First-principles data

At the HSE06 level, ScV$_{3}$O$_{9}$ (scandium vanadium oxide) (#11) shows a computed band gap E$_{g}$ of 1.92 eV. At the TASK level, monoclinic wolframite scandium orthoniobate shows a computed offset of the lowest direct gap above the band gap from the TASK meta-GGA of 0.06 eV. At the r2SCAN level, SrBi4O8 (P-1) shows a cell volume per atom of 18.5 Å^3/atom. At the r²SCANh level, Mg15HgGa8P8N32 (P1) shows a computed band gap with SOC of 3.60 eV, a crystal density of 4.29 g/cc and an E$_{compound}$ − E$_{competing}$ phases of 64 meV per atom. At the r²SCAN+rVV10 level, Y$_{6}$GeS$_{4}$ (#63) shows a formation energy per atom of -1.91 eV/atom. According to HSE06, Na$_{24}$LaEr$_{7}$Br$_{48}$ (sodium lanthanum erbium bromide) (#2) (remark: 4f levels left out) has a computed band gap E$_{g}$ of 5.58 eV. At the r2SCAN level, Ga$_{2}$BiSb (gallium bismuth antimonide) (#122) shows a shear modulus of 30 GPa and a Young modulus of 74 GPa. At the r²SCAN+rVV10 level, La3AgSnS7 (P63, No. 173) shows a crystal density of 5.09 g/cc, an E$_{compound}$ − E$_{competing}$ phases of -8 meV per atom and a cohesive energy per atom of 5.18 eV/atom. Experiment gives La3AgSnS7 (P63) a density of 5.158 g/cm³ (hexagonal, calculated from lattice parameters). At the r2SCAN level, Li4TiS4 (I-42m) shows a net magnetic moment μ of 0.00 μ_B/atom. According to HSEsol, ordered AgIn$_{0.0625}$Ga$_{0.5}$Al$_{0.4375}$Se$_{2}$ (#82) has a net magnetic moment μ of 0.00 μ_B/atom. At the r2SCAN level, Sc$_{5}$SbS$_{4}$ (#71) shows a formation energy per atom of -1.84 eV/atom. According to HSE06, Ga$_{2}$SiSe (#33) has a computed band gap E$_{g}$ of 1.49 eV.